{"compound": "aqueous-phase Si–N bond breaking by H₃PO₄ in silicon nitride modeled by the SiF₃-NHSiH₃ cluster", "system": "with 1 more explicit water and 1 M etchant, adduct-forming associative path", "method": "DLPNO-CCSD(T)/CBS//B3LYP-D4 plus ωB97M-V/SMD solvation", "remark": "this method missed its lab check", "relative Gibbs energy of the pre-reactive complex (25 °C, separated reactants as zero) [kJ mol⁻¹]": 24.9, "Gibbs free energy of the first transition state (Si-O bond formation) relative to the separated reactants at 25 °C [kJ mol⁻¹]": 35.6, "relative free energy ΔG of the adduct IM1 at 25 °C (separated reactants taken as zero) [kJ mol⁻¹]": 17.2, "Gibbs free energy change from the isolated reactants to the second transition state (hydrogen transfer) at 25 °C [kJ mol⁻¹]": 35.1, "free energy of intermediate 2 (an adduct) with respect to the isolated reactants at 25 °C [kJ mol⁻¹]": -6.0, "TS3 free energy referenced to the free reactants (Si-O bond making, 25 °C) [kJ mol⁻¹]": 8.1}
{"compound": "Si4O5N2 on Si(001)", "system": "Si dangling bond (backed by three Si, a centre of the Pb family) with added O near the interface, 0.9 Å into the Si from interface 1", "method": "hybrid DFT (HSE06)", "remark": "one site in one model; the site was built around H, so may be tight; a lower structure may be missing; the passivant also bonds to other atoms; its rebonding leaves an atom further out short of a bond; not checked against measurements", "passivation energy E_pass vs. molecular O₂ (EF = Ev + Eg/2 of Si, exothermic if negative) [eV]": -3.58, "passivation reaction energy (negative if exothermic) from H₂O, releasing H₂, Fermi level at mid-gap of Si [eV]": -0.96}
{"compound": "amorphous InGaZnO4 with 6.9 OH per nm²", "system": "band of the In-O stretch of O bonded to two Ga and In (mixed with the Ga-O stretch of O bonded to two Ga and In; skeletal bend at Ga bonded to five O; one mode per cell) at the reacting site before the step O-GaMe2* + H2O → O-GaMe(OH)* + CH4 (earlier: GaMe3 binds at O-H and loses Me as CH4), 1.2 nm² cell", "method": "DFT (PBEsol)", "remark": "not checked against measurements; one small patch, and a learned potential made the glass; noisy force constants; rough, from few k-points", "in-plane infrared intensity Ix + Iy per cell [km/mol]": 75}
{"compound": "the reactant complex of the gas-phase abstraction IrCl(CO)3 + SiH3 → Ir(CO)3 + SiH3Cl", "system": "doublet", "method": "PW6B95-D3(BJ)//ωB97X-D3(BJ)", "remark": "not checked against measurements; strong spin-orbit coupling is left out", "ΔH(298 K) relative to separated reactants [kJ mol⁻¹]": -144.2}
{"compound": "initially bare Ag(111), after adsorbing 3.5 O per nm²", "system": "0.86 nm² cell", "method": "rev-vdW-DF2//r2SCAN+rVV10", "remark": "r2SCAN+rVV10 missed its lab check on level shifts", "electron work function [eV]": 5.84, "modification-induced work function change, ΔΦ [eV]": 1.10}
{"compound": "slab model of the tetragonal HfO₂ (112) surface (P42/nmc, free-standing, 7 cation layers)", "system": "pristine surface, indexed using lattice parameters 3.6, 3.6 and 5.2 Å", "method": "r2SCAN+rVV10", "remark": "this method missed its lab check", "percent change in the distance between cation planes 1 and 2 with respect to the bulk (counting inward from each surface and averaging the two) [%]": -18.8, "percent change in the distance between cation planes 2 and 3 with respect to the bulk (counting inward from each surface and averaging the two) [%]": 15.6, "percent change in the distance between cation planes 3 and 4 with respect to the bulk (counting inward from each surface and averaging the two) [%]": -2.5}
{"compound": "near-interface O vacancy complexed with 2 F atoms at Al₂O₃/cation-terminated In₀.₅Ga₀.₅As(001)", "system": "0.1 Å deep in In₀.₅Ga₀.₅As, from interface 1 at its cation-terminated top (001) face bordering Al₂O₃", "method": "DFT (r2SCAN)", "remark": "one site in one model; a nearby site is lower; a lower state of another sort isn't counted; not checked against measurements", "E_bind(2 F) referenced to free atoms, positive for binding, q = 0 for both initial and final states [eV]": 9.59, "binding energy of 2 F atoms with respect to free atoms, positive for bound, Fermi level at the In₀.₅Ga₀.₅As valence-band edge [eV]": 9.59, "dissociation energy into 2 free F atoms, Fermi level at midgap of In₀.₅Ga₀.₅As [eV]": 9.59, "energy released on binding 2 free F atoms, EF = E_CBM of In₀.₅Ga₀.₅As [eV]": 9.59}
{"compound": "isolated Ti_ad on Cu(111) (biaxial tension, ε = 3%)", "method": "r2SCAN+rVV10", "adatom–Cu bond length (shortest) at the most stable site [Å]": 2.47, "zad − z_top(clean) at the lowest-energy site [Å]": 1.89, "Bader charge in the most favourable adsorption site [e]": 0.95, "magnitude of the adatom's Hirshfeld magnetic moment (spin only) at the lowest-energy site [μ_B]": 1.89}
{"compound": "tungsten carbide", "space_group": "P-6m2", "system": "cadmium diffusing by the vacancy mechanism, substituting for C, as a complex with a vacant C site", "method": "RPBE on r2SCAN geometries", "remark": "not checked against measurements; an upper bound; activation energies built on it missed their lab check", "Em in the (001) plane [eV]": 3.00, "Em (3D), upper bound [eV]": 4.62, "E_saddle,max (solute hops) − E_min (solute–vacancy pair) [eV]": 1.63}
{"compound": "tetragonal perovskite PTO", "system": "Agᵢ center", "method": "DFT (r2SCAN)", "nearest-neighbor Ag-O distance (charge state +3) [Å]": 1.97, "nearest-neighbor Ag-O distance (charge state +1) [Å]": 2.31}
{"compound": "Q³ α-cristobalite SiO₂(101) surface (4.9 SiOH nm⁻²)", "system": "band of the Si-O stretch of O bonded to Hf and Si (one mode per cell) at the reacting site after the step Hf-O-H* + Ti(OMe)4 → Hf-O-Ti(OMe)3* + MeOH (earlier: HfCl4 binds at O-H and loses Cl as HCl, then H2O replaces the grafted group's Cl with OH, releasing HCl (three times)), 1.6 nm² surface cell", "method": "r2SCAN+rVV10", "remark": "not checked against measurements; the product may have lower forms", "IIR per cell (E ⊥ surface) [km/mol]": 230}
{"compound": "germanium", "space_group": "Fd-3m", "system": "ordered Sn-for-Ge substitution (1 per 16 Ge sites), neutral Ge₁₅Sn supercell, space group R3m, uniaxial tension along [111], all other stress components relaxed", "method": "RPBE", "true stress at 1% elongation [GPa]": 1.02, "true stress at 2.5% elongation [GPa]": 2.53, "true stress at 5% elongation [GPa]": 4.82, "true stress at 7.5% elongation [GPa]": 7.01, "true stress at 10% elongation [GPa]": 8.46, "true stress at 12.5% elongation [GPa]": 9.55}
{"compound": "an extra Rh atom in amorphous GeO2", "system": "charge +1, Fermi level at mid-gap, mean over cells' lowest sites", "method": "DD-PBE0 on r2SCAN geometries", "remark": "not checked against measurements; a learned potential made the glass; this method may prefer other sites", "E_sol vs. isolated Rh atom [eV]": -3.39}
{"compound": "wurtzite gallium(III) nitride", "system": "Ir_Ga center, charge -1, spin 3/2, about C3v symmetry, nucleus: Ir with 4 N at 2.11 to 2.14 Å, part of the defect and with the most spin", "method": "hybrid DFT (HSE06)", "spin density integrated over the atom's Voronoi cell [electrons]": 2.014, "l = 0 projected spin population in the atom's PAW sphere [electrons]": 0.100, "p-orbital spin population in the atom's PAW sphere [electrons]": 0.044, "d-projected spin magnetization within the atom's PAW sphere [electrons]": 1.694, "atomic f spin population ρf (PAW sphere) [electrons]": 0.001}
{"compound": "free monolayer of h-BN", "system": "one impact of a neutral 50 eV Ar atom, incident at 75° from the normal, on a line that passes 1.94 Å from N at the top and 1.56 Å from B at the top, slab at 0 K, at the moment of the greatest force on the projectile", "method": "PBEsol on r2SCAN geometries", "remark": "not checked against measurements; one trajectory, not a mean", "E_pot relative to the resting slab plus the isolated projectile [eV]": 2.79}
{"compound": "zinc solute at the Σ9 (114)[1-10] coincidence-site-lattice symmetric tilt boundary in bcc tungsten", "system": "0.85 nm² per solute atom", "method": "RPBE", "remark": "only its sign in r2SCAN was checked against measurements", "Rice-Wang ΔW_sep per solute, most favorable free-surface site on either side of the fracture (< 0 embrittling) [eV]": -1.67}
{"compound": "Al(C₂H₅)₃ adsorbed on the ZrAl₃(110) surface, D0₂₃ structure, Al-terminated", "method": "rev-vdW-DF2", "remark": "this method missed its lab check; some starts fell apart, so it may be short-lived", "binding energy to the surface (negative if bound) [eV]": -1.38, "formation energy E_f with respect to solid aluminum and gaseous CH₄ and H₂ [eV]": 3.03}
{"compound": "interstitial B at the coincidence interface of Al3Sc(111) with Si-terminated 3C-SiC(111)", "system": "solute coverage 1 atom per 1.16 nm², 4:13 coincidence cell, 13.9° rotation, SiC strained 4.1% and 4.1%", "method": "RPBE", "remark": "the same calculation in r2SCAN missed its lab check; an idealized interface, with no sites tried inside the SiC; the conductor would break within itself first", "effect of solute on work of separation, per solute atom, Rice-Wang (positive = cohesion-enhancing, negative = embrittling), Al₃Sc-side fracture surface carrying the solute [eV]": 0.17}
{"compound": "gaseous SeH(NHtBu)", "system": "name: (tert-butylamido)hydridoselenium", "method": "PBE0-D3(BJ)//ωB97X-D3(BJ)", "remark": "not checked against measurements; the ion is at best metastable", "adiabatic ionisation potential (AIP) [eV]": 7.56}
{"compound": "amorphous Ga-Zn oxide (Ga:Zn = 1:5)", "system": "O atom (bonded to 1 Ga and 3 Zn; 2.82 Å from the defect) at an O vacancy (charge 0; the missing O was bonded to 2 Ga and 1 Zn; nearest metals Ga at 1.5 Å, Ga at 1.5 Å, Zn at 2.1 Å, Zn at 3.0 Å and Zn at 3.4 Å)", "method": "DFT (r2SCAN)", "remark": "such values missed their lab check; a learned potential made the glass", "¹⁷O quadrupolar coupling constant C_Q [MHz]": -3.15, "quadrupolar asymmetry parameter ηQ": 0.51}
{"compound": "orthorhombic antimony triselenide", "system": "O_Se center, Wyckoff 4c, CN = 3 (Sb), d_avg = 2.76 Å, μi = μi(elemental phase)", "method": "rev-vdW-DF2 with HSE06 band edges", "remark": "a lower state may be missing; not checked against measurements", "formation energy with the Fermi level at midgap [eV]": -1.14, "defect charge state q (EF at midgap) [e]": 0.00}
{"compound": "otherwise H-saturated Si(110) surface", "system": "those unreacted Si-H bonds that were held in place (9 per cell) around the step GeH4(g) → GeH3* + H* (at two bonded surface atoms (bare Ge and bare Ge)), 1.3 nm² surface cell", "method": "finite-field PBEsol", "remark": "not checked against measurements; the product may have lower forms; each bond is taken as a local mode", "total integrated IR intensity of their stretching bands after the step (out-of-plane polarization) [km/mol]": 55}
{"compound": "inward hopping of B atoms at the Ti₅Si₃(0001) surface with Si/Ti termination", "system": "2.1 B/nm², most stable site at depth ≤ 2.15 Å → most stable site at 2.15–4.3 Å depth", "method": "RPBE on rescaled rev-vdW-DF2 geometries", "remark": "not checked against measurements", "ZPE-uncorrected overall barrier [eV]": 3.42}
{"compound": "a-GaZnO (Ga:Zn = 5:1)", "system": "O atom (neighbours Ga at 1.83 Å (which has 4 O), Zn at 1.91 Å (3 O), Ga at 1.99 Å (5 O); 2.87 Å from the defect) at an O vacancy holding one H (charge +1; as H on metal; the missing O was bonded to 2 Ga and 1 Zn; nearest metals Ga at 2.0 Å, Ga at 2.0 Å, Zn at 2.6 Å, Ga at 3.1 Å and Ga at 3.3 Å)", "method": "LAK ΔSCF on r2SCAN geometries", "remark": "not checked against measurements; a learned potential made the glass; without the cell's charged background, about 0.2 eV higher per unit of positive charge", "XPS chemical shift ΔEb of the O 1s level relative to its mean in the defect-free film [eV]": 0.22}
{"compound": "ruthenium monosilicide", "space_group": "Pm-3m", "system": "pure shear stress on the (110) plane in the [1-11] direction", "method": "DFT (r2SCAN)", "lowest phonon frequency at 10.5% shear strain (small-supercell wavevectors, translational modes excluded, negative if imaginary) [THz]": 2.00}
{"compound": "Cl_O-doped cubic SrTiO₃ (Pm-3m) at 2.08% O-site occupancy (1.0×10^21 cm^-3)", "system": "without spin-orbit coupling, periodic arrangement of neutral dopant atoms, undoped bulk r2SCAN cell dimensions", "method": "LAK on r2SCAN geometries", "remark": "not checked against measurements; forms that distort the whole host were lower", "electron–dopant coupling strength (RMS matrix element × cell volume, Δk = 0.80 Å⁻¹, 0.09 eV from the CB edge) [eV Å³]": 10}
{"compound": "tantalum hemicarbide", "space_group": "P-3m1", "system": "chromium diffusing by the vacancy mechanism, substituting for Ta, as a complex with a vacant Ta site", "method": "RPBE on r2SCAN geometries", "μ(Cr) in the lowest-energy state [μ_B]": 1.87}
{"compound": "adsorbate-free Rh (111) facet", "system": "C atom (in CH3Al; bonded to 3 H and Al) of the adsorbed product of the step AlMe2* → AlMe* + Me* (earlier: AlMe3 monomer dissociates at its bond to Me), adsorbed at a surface density of 1.01 × 10¹⁴ per cm²", "method": "r2SCAN on r2SCAN+rVV10 geometries", "remark": "the product may have lower forms", "atoms-in-molecules (AIM) charge on C in the ground state [e]": -0.71, "Bader charge on core-ionised C, counting the hole's positive charge [e]": -1.37, "core-hole-induced increase in the adsorbate's Bader electron count (overestimates CT)": 0.72}
{"compound": "monoclinic P21/c HfO₂ co-doped with La (9.38%) and V (9.38%) on the cation sublattice", "system": "σ = 0, single SQS configuration, Hf₂₆La₃V₃O₆₄", "method": "DFT (LDA)", "remark": "not checked against measurements", "mean high-frequency relative permittivity": 5.46}
{"compound": "rutile stannic oxide", "space_group": "P4₂/mnm", "system": "C_O center, charge +3, spin 1/2, about C1 symmetry, nucleus: O with 1 C at 1.38 Å and 2 Sn at 2.25 to 2.29 Å, 1.38 Å from the atom with the most spin", "method": "r2SCAN on HSE06 geometries", "remark": "this charge is never the stable one; a lower, rearranged state exists", "¹⁷O quadrupole coupling constant [MHz]": -7.76, "spin density integrated over the atom's Voronoi cell [electrons]": 0.044}
{"compound": "cubic yttria", "system": "Si_Y center, charge 0, spin 1/2, on the Y site with 6 O at a mean 2.28 Å, about C1 symmetry, nucleus: Y with 6 O at 2.22 to 2.75 Å, 3.9 Å from the atom with the most spin", "method": "r2SCAN on HSE06 geometries", "remark": "this charge is never the stable one", "spin density integrated over the atom's Voronoi cell [electrons]": 0.212}
{"compound": "diffusion of the interstitial N along the coincidence interface of tetragonal MoSi2(110) with Ru(0001)", "system": "matched at 7:19 surface cells, rotated by 4.2°, Ru strained by 1.6% and 1.3%", "method": "DFT (PBEsol)", "remark": "the same calculation in r2SCAN missed its lab check; an idealized interface", "[-111] migration barrier [eV]": 1.63, "Ea for in-plane migration perpendicular to [-111] [eV]": 1.63, "lowest activation energy for migration along the boundary minus that in the bulk [eV]": 0.69, "migration barrier in the easiest direction minus the bulk's, plus the segregation energy [eV]": -1.71}